Computed values

According to r²SCAN, ScFe$_{6}$Zn$_{6}$ in Immm, no. 71 has an E$_{form}$ of -0.01 eV per atom. At the r²SCAN level, Na$_{3}$Th$_{2}$NpN$_{6}$ in C2/m, no. 12 shows an electron band mass of 33.00 m0. According to r²SCAN, HoNiP in P6$_{3}$/mmc, no. 194 has a volume of 16.5 Å^3/atom. At the r²SCAN+rVV10 level, C$_{12}$H$_{24}$CdN$_{10}$O$_{10}$ in P$\bar{1}$, no. 2 shows a V$_{zz}$(Cd) of 4.86 ×10²¹ V/m² and an EFG asymmetry parameter η at the Cd site of 0.71. According to r²SCAN+rVV10, Ag$_{4}$SnTe$_{5}$ in I4/m, no. 87 has a L* of 73, a CIELAB red-green coordinate a* of 4, a b* value of 15 and a metric chroma C*$_{ab}$ of 15. At the r²SCAN+rVV10 level, C$_{17}$H$_{13}$NO$_{2}$ in P2$_{1}$, no. 4 shows a volume of 8.8 Å^3/atom. According to r²SCAN+rVV10, TlNpSn$_{2}$Cl$_{8}$ in P$\bar{1}$, no. 2 has an electron density-of-states effective mass of 8.1 m0, an electron effective density of states (Nc) at 300 K of 5.8e+20 cm^-3, an energy of the next same-spin conduction band above the lowest conduction band of 0.01 eV, an exchange splitting between the conduction band minima of the two spin channels of 0.26 eV, a hole effective mass m$_{h}$* of 35 m0 and a hole DOS mass m$_{dh}$ of 10 m0. At the HSE level, Ag2TeSeS2 in Cmc21 shows a calculated lowest direct bandgap of 2.20 eV, a calculated band gap with SOC of 1.82 eV and a calculated smallest direct gap including spin–orbit coupling (SOC) of 2.14 eV. At the r²SCAN level, Sr$_{2}$CuAu$_{3}$Ge$_{4}$ in P$\bar{4}$m2, no. 115 shows a volume of 20.8 Å^3/atom. At the r²SCAN level, Ca$_{2}$Mg$_{3}$Si$_{4}$ in C2/m, no. 12 shows a product of resistivity and electron mean free path along the least favourable axis of 108 ×10⁻¹⁶ Ω m². At the r²SCAN+rVV10 level, CoGa$_{2}$Se$_{4}$ in P$\bar{3}$m1, no. 164 shows a bulk modulus K of 42 GPa. At the r²SCAN+U level, SrMn2O4 in Pmmn shows an electron density-of-states effective mass of 8.7 m0, an electron effective density of states (Nc) at 300 K of 6.5e+20 cm^-3, an energy of the next same-spin conduction band above the lowest conduction band of 0.00 eV, a hole effective mass m$_{h}$* of 8.3 m0, a hole DOS mass m$_{dh}$ of 11 m0 and a VB effective density of states at 300 K of 8.7e+20 cm^-3.